First-principles data

Formula & Case & Theory & Remark & Result \\
\hline
vacuum-separated HfO$_2$ (101) slab containing 5 cation planes and constructed from the tetragonal structure (space group P42/nmc) & indexed on a 3.6 × 3.6 × 5.2 Å cell, at -1.5% biaxial strain, bare & r2SCAN on r2SCAN+rVV10 geometries & not checked against measurements & surface energy (mean of both faces, relative to the equally strained crystal) 1.21 J/m²; energy relative to the bulk monoclinic (P21/c) phase without strain 484.7 meV per cation; energy of the equally strained crystal that it was cut from relative to the bulk monoclinic (P21/c) phase without strain 157.6 meV per cation; magnitude of the difference between its faces' vacuum levels 0.00 eV \\
slab model of the orthorhombic Pca21 ZrO$_2$ (010) surface (free-standing, 4 cation layers) & polar axis c, with 2 H2O taken up on each face per 27 Å² cell & HSE06 on r2SCAN+rVV10 geometries & the same calculation in r2SCAN+rVV10 missed its lab check; it may have no barrier to the lower form; only metastable & surface energy (mean of both faces, relative to the crystal and free H2O at 0 K) -0.06 J/m²; energy change from the bare film (per H2O taken up, negative if favorable) -1.493 eV \\
slab model of the orthorhombic Pca21 Hf$_{0.5}$Zr$_{0.5}$O$_2$ (001) surface (free-standing, 6 cation layers) & polar axis c, Hf and Zr in alternate planes, with 1 × (OH⁻ added on the positive face and H⁺ added on the negative face) per 26 Å² cell & PBEsol on r2SCAN+rVV10 geometries & not checked against measurements & surface energy (mean of both faces, relative to the crystal and free H2O at 0 K) 1.19 J/m²; energy relative to the bulk monoclinic (P21/c) phase and free H2O at 0 K 384.2 meV per cation; energy of the crystal that it was cut from relative to the bulk monoclinic (P21/c) phase 55.8 meV per cation \\